First-principles data

Calculations on interstitial O in amorphous In-Zn-O with an In/Zn atomic ratio of 2/1 (at a site where it rests at charge 0 as a peroxide ion, with O bonded to In at 2.18 Å, In at 2.28 Å, In at 2.38 Å, In at 2.59 Å, and O bonded to In at 2.23 Å, In at 2.33 Å, In at 2.49 Å) with HSE06 hybrid DFT (remark: a learned potential made the glass; not checked against measurements, and a related check on crystals missed; a single hole may be bound too weakly; one site in one model; a lower form of another sort isn't counted) yield a (−/0) charge transition level below the CBM of 0.26 eV, a (2−/−) charge transition level below the CBM of 1.06 eV, a (−/0) charge transition level above the VBM of 1.62 eV and a (2−/−) charge transition level above the VBM of 0.83 eV.